Simulation summary

Task: estimate the transition-state theory on rev-vdW-DF2//r²SCAN+rVV10 result for the etch step (*Si)2(*SiCl)SiCl + HF(g) → (*Si)2SiClF + *SiHCl (HF breaking the Si-Si dimer bond) on Si(100)-(2×1), with one Cl on each dimer atom (1.18 nm² cell) (remark: r2SCAN+rVV10 missed its lab check on barriers).
Answer: base-10 logarithm of the reaction rate in s⁻¹ per unoccupied site, starting from the gaseous reactant at 1 Torr and 25 °C -20.0, base-10 logarithm of the reaction rate in s⁻¹ per unoccupied site, starting from the gaseous reactant at 1 Torr and 250 °C -10.1, base-10 logarithm of the reaction rate in s⁻¹ per unoccupied site, starting from the gaseous reactant at 1 Torr and 600 °C -4.7 and log10 k (k in s⁻¹, reaction from the adsorbed state, 25 °C) -13.4

Q: What does transition-state theory on RPBE//r²SCAN+rVV10 give for the etch step (*O)SiF3 + ClF3(g) → *OClF2 + SiF4(g) (ClF3 breaking the last Si-O back bond; once the site has reacted with 1 HF) on amorphous SiO2 slab carrying 4.1 F atoms per nm² of surface (Si site with initial Si-F bond lengths of 1.56, 1.57 and 1.57 Å and Si-O of 1.61 Å, cleavage of the 1.61 Å bond, 1.45 nm² surface cell) (remark: r2SCAN+rVV10 missed its lab check on barriers; a lower path may exist; one patch of a glass that a learned potential made; one site of one small amorphous model; the surface is metastable, as it has a lower form)?
A: The base-10 logarithm of the reaction rate in s⁻¹ per unoccupied site, starting from the gaseous reactant at 1 Torr and 25 °C is -17.6, the base-10 logarithm of the reaction rate in s⁻¹ per unoccupied site, starting from the gaseous reactant at 1 Torr and 250 °C is -10.1 and the base-10 logarithm of the reaction rate in s⁻¹ per unoccupied site, starting from the gaseous reactant at 1 Torr and 600 °C is -5.9.